Computed values

DFT (PBE) run on CdZn5O6 in #157 finished: formation energy from the elements = -1.4 eV atom⁻¹
DFT (PBEsol) run on Cs2AgInCl6 double perovskite finished: formation energy from the elements = -1.5 eV atom⁻¹
DFT (PBEsol) run on Sr3Hf2TiO9 in #123 finished: formation energy from the elements = -3.4 eV atom⁻¹
rev-vdW-DF2 run on ScGe2GaTe5 in #156 finished: formation energy from the elements = -0.4 eV atom⁻¹
SCAN run on NaLaPt10 in #191 (remark: doubtful: it includes the strain energy of another functional's geometry) finished: formation energy from the elements = -0.6 eV atom⁻¹
DFT (PBE) run on SrLa2TiO6 in #155 (remark: doubtful: it includes the strain energy of another functional's geometry) finished: formation energy from the elements = -2.9 eV atom⁻¹
PET-OMat-S (machine-learned potential) run on CoFe in Cmmm finished: formation energy from the elements = 0.0 eV atom⁻¹
PET-OMAD-S (machine-learned potential) run on HfSiC2 in #156 finished: formation energy from the elements = -0.1 eV atom⁻¹